First-principles data

Calculations on a neutral Cd vacancy (site 3 of 5) in Cd5STe4 (Cm) (30-atom cell) with DFT-PBEsol (remark: doubtful) yield a total spin magnetic moment of the cell of 0.113 Bohr magnetons and a max. atomic spin moment ms of 0.019 Bohr magnetons. With r2SCAN+D3(BJ)-ATM, we obtain for V_Cd⁰ (site 2 of 5) in Cd7HgS7Se (#8) (32-atom cell) (remark: doubtful: the cell isn't fully relaxed) a total spin magnetic moment of the cell of 0.767 Bohr magnetons and a max. atomic spin moment ms of 0.147 Bohr magnetons. With DFT-PBEsol, we obtain for Ta_Ca in cubic CaSiO3 perovskite (1 in 8) a total spin magnetic moment of the cell of 2.919 Bohr magnetons and a max. atomic spin moment ms of 1.753 Bohr magnetons. With rev-vdW-DF2, we obtain for V_Al⁰ (next to 4 P) in GaAl5P3Sb3 (#25) (24-atom cell) (remark: doubtful) a total spin magnetic moment of the cell of 0.031 Bohr magnetons and a max. atomic spin moment ms of 0.003 Bohr magnetons. Calculations on Cl_F in LiOsF6 (#148) (16.7% Cl) with DFT (LDA) yield a total spin magnetic moment of the cell of 3 Bohr magnetons and a max. atomic spin moment ms of 1.952 Bohr magnetons. With vdW-DF2, we obtain for V_Nb⁰ in Bi3NbO7 (#20) (44-atom cell) a total spin magnetic moment of the cell of 1 Bohr magnetons and a max. atomic spin moment ms of 0.128 Bohr magnetons. Calculations on Mo_Zr in ZrPdTe4 (#164) (1 in 4) with HSEsol yield a total spin magnetic moment of the cell of 2.886 Bohr magnetons and a max. atomic spin moment ms of 2.356 Bohr magnetons. With DFT-PBEsol, we obtain for Ga_Zn in a sheet of SnZnSSe (1 in 9) (remark: doubtful: the cell isn't fully relaxed) a total spin magnetic moment of the cell of 0.991 Bohr magnetons and a max. atomic spin moment ms of 0.057 Bohr magnetons. With r2SCAN+D3(BJ), we obtain for Nb_i⁰ in Ag3NbSe2Te2 (#35) (32-atom cell) a total spin magnetic moment of the cell of 1 Bohr magnetons and a max. atomic spin moment ms of 0.572 Bohr magnetons. With DFT (r2SCAN), we obtain for C_O (site 1 of 2) in orthorhombic LaGaO3 (#62) (1 in 24) a total spin magnetic moment of the cell of 2 Bohr magnetons. With DFT (r2SCAN), we obtain for P_Se in NaYSSe (#160) (1 in 7) a total spin magnetic moment of the cell of 1 Bohr magnetons. With DFT-PBEsol, we obtain for Ge_O (3-fold site) in baddeleyite-type TiO2 (6.25% Ge) (remark: doubtful: the moment doesn't fit the electron count, so bands are partly filled on this k-mesh) a total spin magnetic moment of the cell of 1.037 Bohr magnetons and a max. atomic spin moment ms of 0.131 Bohr magnetons. Calculations on Cu_S in SO3 (#14) (12.5% Cu) with DFT (r2SCAN) yield a total spin magnetic moment of the cell of 3 Bohr magnetons and a max. atomic spin moment ms of 1.137 Bohr magnetons. With DFT (r2SCAN), we obtain for V_As⁰ (site 3 of 5) in In3Al3As5Sb (#156) (36-atom cell) (remark: doubtful: the moment doesn't fit the electron count, so bands are partly filled on this k-mesh) a total spin magnetic moment of the cell of 0.875 Bohr magnetons and a max. atomic spin moment ms of 0.098 Bohr magnetons. Calculations on a neutral Sb interstitial in Al3AsSb2 (P63mc) (48-atom cell) with hybrid DFT (HSE06) (remark: doubtful) yield a total spin magnetic moment of the cell of 0.000 Bohr magnetons and a max. atomic spin moment ms of 0.000 Bohr magnetons. Calculations on Mn substituting for V (10-fold site) in SrV3O7 (Pmmn) (1 in 12) with DFT (r2SCAN) yield a total spin magnetic moment of the cell of 14 Bohr magnetons and a max. atomic spin moment ms of 2.342 Bohr magnetons.